Simulation summary

zinc-blende SnC, (110) surface, H-capped slab of thickness 9.0 Å | WC | EA: 2.72 eV
GaSrLi3Te4 [P-43m], neutral missing Te atom, 36-atom supercell, elemental reference states | PET-OMat-S (machine-learned potential) | ΔEf: 1.51 eV